Simulation summary

Cu2O6WZr(11-20) surface in R-3, film 7.8 angstroms in thickness | PET-OMAD-S (machine-learned potential) | surface energy per unit area 1.0 J/m²
ordered HgS0.2Se0.8(11-20) surface in R3m, film 8.6 angstroms in thickness | DFT-PBEsol | surface energy per unit area 0.2 J/m²
fct CoPt(101) surface, film 13.1 angstroms in thickness | PET-OMat-S (machine-learned potential) | surface energy per unit area 1.7 J/m²
TaW in Cmme, (110) surface, 6.6 Å film | EAM (force field) | surface energy per unit area 2.6 J/m²
MnP-type PtSi(001) surface, film 11.9 angstroms in thickness | DFT-PBEsol | surface energy per unit area 1.7 J/m²
CdMgS5Zn3(11-20) surface in R3m, film 5.8 angstroms in thickness | PET-OMat-S (machine-learned potential) | surface energy per unit area 0.4 J/m²
hcp Co in P63/mmc, (10-10) surface, 6.5 Å film | DFT-PBEsol (remark: doubtful: it includes the strain energy of another functional's geometry) | surface energy per unit area 3.4 J/m²; vs expt.: Co (β (HCP), P63/mmc): mean surface energy = 2.1 J/m²
GeLaNi2Si(110) surface in I4mm, film 8.2 angstroms in thickness | DFT-PBEsol | surface energy per unit area 1.5 J/m²
α-quartz O2Si(0001) surface in P3_221, film 7.4 angstroms in thickness | PBE+D3 (remark: doubtful: it includes the strain energy of another functional's geometry) | surface energy per unit area 2.3 J/m²; vs expt.: O2Si (quartz, P3121): mean surface energy = 0.78 J/m² (powder)
Ir2SbAsS2 in P21, (001) surface, 17.7 Å film | PET-OMAD-S+D3(BJ) (machine-learned potential) | surface energy per unit area 1.9 J/m²
KMgAs in P63mc, (11-20) surface, 6.7 Å film | revTPSS (remark: doubtful: it includes the strain energy of another functional's geometry) | surface energy per unit area 0.4 J/m²
InAlNSb in P3m1, (11-20) surface, 3.9 Å film | CHGNet 0.3.0 (machine-learned potential) | surface energy per unit area 0.3 J/m²
CsGa2RbS4(100) surface in C2, film 10.6 angstroms in thickness | PBE+D4 (remark: doubtful: it includes the strain energy of another functional's geometry) | surface energy per unit area 0.3 J/m²
Pb4S3Se in R-3m, (10-10) surface, 3.6 Å film | PET-OMat-S (machine-learned potential) | surface energy per unit area 0.4 J/m²
CoSe4V2(010) surface in C2/m, film 6.7 angstroms in thickness | DFT-PBEsol | surface energy per unit area 0.8 J/m²
CGe4Si3(11-20) surface in P3m1, film 3.8 angstroms in thickness | PET-OMAD-S (machine-learned potential) | surface energy per unit area 0.8 J/m²
AlInO3(11-20) surface in R3c, film 5.2 angstroms in thickness | DFT-PBE | surface energy per unit area 1.1 J/m²
AuGaLi(110) surface in F-43m, film 10.6 angstroms in thickness | DFT-PBEsol | surface energy per unit area 0.7 J/m²
B20 CoSi(001) surface in P2_13, film 8.9 angstroms in thickness | DFT-PBE | surface energy per unit area 1.9 J/m²
GaSb-I(110) surface, film 6.5 angstroms in thickness | PET-MAD-S 1.6 (machine-learned potential) | surface energy per unit area 0.6 J/m²
N4Ta3W(100) surface in Imm2, film 4.4 angstroms in thickness | MACE-MPA-0 (machine-learned potential) | surface energy per unit area 2.4 J/m²
NbO5Ta(010) surface in P2_1/m, film 7.7 angstroms in thickness | DFT-PBE (remark: doubtful: it includes the strain energy of another functional's geometry) | surface energy per unit area 0.6 J/m²
O2SeY2(11-20) surface in P-3m1, film 5.8 angstroms in thickness | PET-OMAD-S (machine-learned potential) | surface energy per unit area 1.2 J/m²
CoFeNi(010) surface in Imm2, film 5.3 angstroms in thickness | DFT-PBEsol | surface energy per unit area 2.8 J/m²